hafnium(IV) oxide [No. 14], baddeleyite cell with a < b < c and monoclinic angle 100°, compressed in the [100] direction, free to deform laterally and in shear
functional: DFT (r2SCAN)
change in volume when compressed to 12% strain: -6.5 %
change in volume when compressed to 14% strain: -7.3 %

vapor-phase conversion of SnCl2 and AlH3 into SnHCl and AlH2Cl by exchange of ligands
functional: CCSD(T)//ωB97X-D3(BJ)
remark: not checked against measurements
enthalpy change from reactants to products at 298 K: -15.6 kJ/mol

reaction chain-C6* → CCCCC* + C* on Al/Sc-terminated Al3Sc(111), chain-C6: a chain of bare carbon atoms
functional: optB88-vdW//rev-vdW-DF2
remark: the same calculation in rev-vdW-DF2 missed its lab check; the surface itself rearranges
forward barrier Ea,fwd, referenced to the adsorbed reactant: 1.30 eV

clean amorphous InGaZnO4 surface, etch step HBr(g) → Br (on 2 Zn) + H (on 1 O) (HBr splitting its H-Br bond, starting over Ga and O), cell area 1.16 nm²
functional: HSE06-D3(BJ)//r2SCAN+rVV10
remark: not checked against measurements; one patch of a glass that a learned potential made
energy of reaction, separated reactants to product: -2.88 eV